DFT results

According to B2GP-PLYP-D3(BJ)//ωB97X-D3(BJ), the gas-phase dissociative electron attachment e⁻ + Si(vinyl)F2 → Si(vinyl)F⁻ + F (remark: not checked against measurements) has a 0 K thermochemical threshold energy of 4.37 eV.
At the PBE0-D3(BJ)//ωB97X-D3(BJ) level, the gas-phase dissociative electron attachment e⁻ + InMe(OMe)2 → InMe(OMe)⁻ + OCH3 (remark: not checked against measurements) shows a 0 K thermochemical threshold energy of 1.22 eV.
According to CCSD(T)//ωB97X-D3(BJ), the FeF + O⁻ channel of DEA to gaseous FeOF (remark: not checked against measurements; some of this molecule's thresholds have a large triples correction; a ground state's spin is unsure) has a 0 K thermochemical threshold energy of 3.22 eV.
At the r2SCAN-D4//ωB97X-D3(BJ) level, the gas-phase dissociative ionization e⁻ + HfCl(NMe2)3 → HfCl(NMe2)2 + NMe2⁺ + 2 e⁻ (remark: not checked against measurements; a ground state's spin is unsure; the ion is taken intact, though it has a lower isomer) shows a 0 K thermochemical threshold energy of 12.57 eV.
According to PBE0-D3(BJ)//ωB97X-D3(BJ), SF⁺ formation from gas-phase SOF (e⁻ + SOF → SF⁺ + O + 2e⁻) (remark: not checked against measurements) has a 0 K thermochemical threshold energy of 15.48 eV.
At the B2GP-PLYP-D3(BJ)//ωB97X-D3(BJ) level, the gas-phase dissociative ionization e⁻ + TiF4(OMe2) → TiF3(OMe2) + F⁺ + 2 e⁻ (remark: not checked against measurements) shows a 0 K thermochemical threshold energy of 22.78 eV.
At the PBE0-D3(BJ)//ωB97X-D3(BJ) level, the gas-phase ion-pair formation e⁻ + SiOF2 → SiOF⁺ + F⁻ + e⁻ (remark: not checked against measurements) shows a 0 K thermochemical threshold energy of 12.97 eV.
At the B2GP-PLYP-D3(BJ)//ωB97X-D3(BJ) level, the gas-phase dissociative ionization e⁻ + Rh(hfac)(cod) → Rh(cod)⁺ + hfac + 2 e⁻ (cod: 1,5-cyclooctadiene, hfac: hexafluoroacetylacetonato) (remark: not checked against measurements) shows a 0 K thermochemical threshold energy of 10.93 eV.
At the r2SCAN-D4//ωB97X-D3(BJ) level, the gas-phase dissociative electron attachment e⁻ + Si(iPr)Cl2 → SiCl2⁻ + iPr (remark: not checked against measurements) shows a 0 K thermochemical threshold energy of 0.45 eV.
At the B2GP-PLYP-D3(BJ)//ωB97X-D3(BJ) level, the gas-phase dissociative electron attachment e⁻ + RhCp(CO)(CNMe) → RhCp(CO)⁻ + CNMe (CNMe: methyl isocyanide) (remark: not checked against measurements) shows a 0 K thermochemical threshold energy of 0.94 eV.
At the r2SCAN-D4//ωB97X-D3(BJ) level, ion-pair production in the gas phase (e + [AlF3]2 → AlF3⁺ + AlF3⁻ + e) (remark: not checked against measurements) shows a 0 K thermochemical threshold energy of 14.86 eV.
At the B2GP-PLYP-D3(BJ)//ωB97X-D3(BJ) level, the reaction TaOCl(g) + e⁻ → TaCl⁺(g) + O⁻(g) + e⁻ (remark: not checked against measurements; a ground state's spin is unsure; lacks the spin-orbit correction) shows a 0 K thermochemical threshold energy of 14.11 eV.